Computed values

r2SCAN predicts that the (131) surface of LaIrSi2 (space group Cmcm) has a surface energy γ of 1.33 J m⁻².
PBE gives intermetallic ThRu$_{2}$(111) surface (space group Fd$\bar{3}$m) a surface energy γ of 1.85 J m⁻².
r²SCAN+rVV10 gives the (10$\bar{1}$0) surface of silver aluminum selenide (AgAlSe$_{2}$) (space group P3m1) (remark: may be polar) a surface energy γ of 0.53 J m⁻².
r2SCAN gives B1 O3 Y1(10$\bar{1}$4) surface (space group R$\bar{3}$c) a surface energy γ of 0.92 J m⁻².
r²SCAN+rVV10 predicts that rhombohedral AlF$_{3}$(11$\bar{2}$0) surface has a surface energy γ of 1.27 J m⁻².
PBE predicts that Th(210) surface (space group Fm$\bar{3}$m) has a surface energy γ of 1.33 J m⁻².
PBE gives the (0001) surface of Ba2Y4Rh11 (space group P-3m1) a surface energy γ of 0.13 J m⁻².
r²SCAN+rVV10 predicts that the (103) surface of lithium barium iodide (LiBa$_{2}$I$_{5}$) (space group I4/mcm) (remark: perhaps lowered by a distortion) has a surface energy γ of 0.25 J m⁻².
r2SCAN gives the (021) surface of thulium palladium germanide (TmPdGe) (space group Imm2) a surface energy γ of 1.48 J m⁻².
r²SCAN+rVV10 predicts that NP-LaPtSn(100) surface has a surface energy γ of 1.28 J m⁻².
r2SCAN gives SmCoO$_{3}$ perovskite(011) surface (NM calculation) a surface energy γ of 2.13 J m⁻².
PBE gives Li1 O4 Rb4 Si1(130) surface (space group I$\bar{4}$) a surface energy γ of 0.05 J m⁻².
r²SCAN+rVV10 gives Br4 Cs2 F2 Pd1(213) surface (space group I4/mmm) a surface energy γ of 0.18 J m⁻².
r2SCAN predicts that the (20-21) surface of TbNiZn (space group P-62m) (no spin) has a surface energy γ of 1.33 J m⁻².
r2SCAN gives the (113) surface of silver telluride (Ag$_{3}$Te$_{2}$) (space group P4/nmm) (remark: perhaps lowered by a distortion) a surface energy γ of 0.22 J m⁻².
r²SCAN+rVV10 gives the (111) surface of cuprite (Cu$_{2}$O) a surface energy γ of 1.01 J m⁻².